Formula & Theory & Remark & log10 of the forward rate constant in s⁻¹ at 200 °C & log10 of the forward rate constant in s⁻¹ at 300 °C & log10 of the forward rate constant in s⁻¹ at 400 °C & log₁₀(k_−1/s⁻¹), reverse step, per site with θ = 1 for each reacting adsorbate, T = 300 °C & Common logarithm of the reaction probability per molecule striking the surface from the gas at 300 °C \\
\hline
the reaction Al(CH3)2F* → Al(CH3)F* + CH3* on Mo(321) & harmonic transition-state theory on optB88-vdW//rev-vdW-DF2 & the same calculation in rev-vdW-DF2 missed its lab check on barriers & 13.0 & 13.1 & 13.1 & 6.8 & 0.0 \\